{"compound": "C8H7BrN2", "space_group": "P2_1/c, no. 14", "method": "r²SCAN+rVV10", "electron effective mass [electron masses]": 4.90}
{"compound": "Tl2NpBr6", "space_group": "P-31m, no. 162", "method": "r²SCAN+rVV10", "electron effective mass [electron masses]": 26.00}
{"compound": "Cs2AgYbCl6", "space_group": "Fm-3m, no. 225", "method": "r²SCAN+rVV10", "electron effective mass [electron masses]": 6.90}
{"compound": "C3H4N4Na2O7", "space_group": "C2/c, no. 15", "method": "r²SCAN+rVV10", "electron effective mass [electron masses]": 21.00}
{"compound": "CsPaOBr4", "space_group": "C2/m, no. 12", "method": "r²SCAN+rVV10", "electron effective mass [electron masses]": 36.00}
{"compound": "La3SnO6", "space_group": "R-3, no. 148", "method": "r2SCAN", "electron effective mass [electron masses]": 4.40}
{"compound": "NH4Ni(HCO2)Cl2", "space_group": "C2/c, no. 15", "method": "r²SCAN+U+rVV10", "electron effective mass [electron masses]": 5.50}
{"compound": "NaNO", "space_group": "P2_1/c, no. 14", "method": "r2SCAN", "electron effective mass [electron masses]": 6.40}
{"compound": "HfZr3S8", "space_group": "R-3m, no. 166", "method": "r²SCAN+rVV10", "electron effective mass [electron masses]": 0.61}
{"compound": "SrGe2As2", "space_group": "P4_2mc, no. 105", "method": "r²SCAN+rVV10", "electron effective mass [electron masses]": 0.37}
{"compound": "La5Mo4O16", "space_group": "P1, no. 1", "method": "r²SCAN+U", "electron effective mass [electron masses]": 14.00}
{"compound": "YAgTe2", "space_group": "P2_1/c, no. 14", "method": "r²SCAN+rVV10", "electron effective mass [electron masses]": 0.72}